Formula, Symmetry, Theory, Formation energy from the elements [eV/atom]
Ag6Zn, C2/m, r2SCAN, 0.00
CaGeZn, F-43m, PBEsol, -0.38